Computed values

Crystal  Method  Remark  Inverse interface capacitance with frozen ions [m²/F]  Added equivalent oxide thickness with frozen ions [Å]
P42/nmc ZrO2(001) on Pnma NiSi(001)  r2SCAN+rVV10  an idealized interface; this method failed its lab check  0.0  0.0
cubic BaF2(111)/fcc Al(111)  r2SCAN+rVV10  an idealized interface; this method failed its lab check  -1.4  -0.5
cubic BaF2(111)/bcc Mo(111)  r2SCAN+rVV10  an idealized interface; this method failed its lab check  -1.6  -0.6
orthorhombic CaZrO3(010)/cubic VN(100)  r2SCAN+rVV10  an idealized interface; this method failed its lab check  0.5  0.2
R-3c LaAlO3(11-20), distorted by relaxation, on Fm-3m CoSi2(110)  r2SCAN+rVV10  an idealized interface; this method failed its lab check  -0.5  -0.2
hexagonal BeO(11-20)/cubic ZrN(100)  r2SCAN+rVV10  an idealized interface; this method failed its lab check  2.6  0.9
orthorhombic Si2N2O(110)/fcc Cu(100)  r2SCAN+rVV10  an idealized interface; this method failed its lab check  -1.9  -0.7
trigonal Mg(OH)2(0001)/tetragonal WSi2(001)  r2SCAN+rVV10  an idealized interface; this method failed its lab check  3.1  1.1
perovskite LaLuO3(111)/hexagonal Ru(10-11)  r2SCAN+rVV10  an idealized interface; this method failed its lab check  -0.5  -0.2
I-42d SiO2(100) on P4/mmm TiAl(101)  r2SCAN+rVV10  an idealized interface; this method failed its lab check  -2.7  -0.9
Fm-3m HfO2(110), distorted by relaxation, on Fm-3m Pt(110), which rearranged  r2SCAN+rVV10  an idealized interface; this method failed its lab check  0.9  0.3
SiO2(001) [I-42d] (distorted by relaxation)/bcc Ta(100)  r2SCAN+rVV10  an idealized interface; this method failed its lab check  -3.3  -1.1
tetragonal LaOBr(001)/bcc Nb(110)  r2SCAN+rVV10  an idealized interface; this method failed its lab check  -3.2  -1.1
tetragonal ZrO2(100) (distorted by relaxation)/fcc Au(110)  r2SCAN+rVV10  an idealized interface; this method failed its lab check  2.4  0.8
tetragonal HfO2(100) (distorted by relaxation)/cubic NiAl(110)  r2SCAN+rVV10  an idealized interface; this method failed its lab check  0.5  0.2
cubic ZnGa2O4(100)/fcc Pd(100)  r2SCAN+rVV10  an idealized interface; this method failed its lab check  -2.0  -0.7